Calculated properties

crystal; case; method; remark; result
gas-phase reaction PF3 + NH3 → PF2(NH2) + HF; -; CCSD(T)//PBE0-D3(BJ); not checked against measurements; 298 K reaction enthalpy 48.3 kJ/mol
12.5% Ge-substituted polar orthorhombic ZrO2 (space group Pca21), clustered dopant configuration; Zr28Ge4O64 simulation cell under stress-free conditions, homogeneous 180° switching with the roles of the ferroelectric and spacer layers reversed; LDA; "the same calculation in r2SCAN+rVV10 missed its lab check; real films switch at far lower fields"; "intrinsic coercive field from the maximum slope of the switching path, forward 4.7 MV/cm; intrinsic Ec from the steepest slope of the path (backward) 3.8 MV/cm"